DFT results

Crystal & Symmetry & System & Method & Remark & Conduction-band effective mass [m_e] \\
\hline
trigonal gold scandium selenide (AuScSe$_2$) & P3m1 & on the lattice of AgScSe2 & PBEsol+U & - & 0.14 \\
K3AsS4 & I-43m & - & r2SCAN & - & 0.78 \\
rhombohedral C$_3$H$_{12}$AlN & R3m & +3.6% biaxial strain in the (11-20) plane & v2-sregTM & - & 1.59 \\
tetragonal Co$_2$Nb$_2$SiGe & P$\bar{4}$m2 & -2.4% uniaxial strain along [001] & r2SCAN & - & 0.23 \\
trigonal Cd$_3$Mg$_3$S$_4$Se$_2$ & P3m1 & +3% biaxial strain in the (0001) plane, other dimensions held & r2SCAN & - & 0.21 \\
trigonal MgTlSbBr$_6$ & P312 & at 2 GPa & GLLB-SC & - & 1.05 \\
tetragonal LaOBr & P4/nmm & - & vdW-DF-cx & - & 0.97 \\
cubic calcium titanium lead oxide (CaTiPb$_2$O$_6$) & F$\bar{4}$3m & on the lattice of SrTiPb2O6 & HSE06 & - & 0.36 \\
trigonal lanthanum lutetium oxide (LaLuO$_3$) & P3m1 & -1.6% biaxial strain in the (11-20) plane & vdW-DF-C09 & - & 1.11 \\
tetragonal TiCaO$_3$ & I4/mcm & -1.5% uniaxial strain along [110] & AM05 & doubtful & 0.76 \\
Pb3CdSeTe3 & Cm & +3% biaxial strain in the (001) plane & r2SCAN & doubtful & 0.20 \\
MgAg2ZrSe4 & I-4 & +3.6% biaxial strain in the (001) plane, other dimensions held & PBEsol & - & 0.69 \\
monoclinic ScBiSn$_2$Se$_2$S$_3$ & Cm & +1.2% biaxial strain in the (001) plane & r2SCAN & - & 0.22 \\
ScInGa2Se6 & Imm2 & - & HSE06 & doubtful: the gap is so narrow that the bands may be inverted & 0.09 \\
C12H8AgN5O3 & C2 & at 2 GPa & LDA & - & 2.08 \\
tetragonal YBaSe$_2$F & P4/mmm & - & LDA & - & 0.29 \\